Compound	Symmetry	Case	Functional	Remark	log₁₀ ceq (dissolved P atoms per host atom, T = 100 °C)	log₁₀ ceq (dissolved P atoms per host atom, T = 400 °C)	log₁₀ ceq (dissolved P atoms per host atom, T = 800 °C)
W	Pm-3n	P bound to a monovacancy, the lowest of the inequivalent W sites, vacancies in equilibrium, under 1 bar each of PH3 and H2, if no compound forms	RPBE on rescaled r2SCAN geometries	not checked against measurements	-12.1	-6.0	-3.0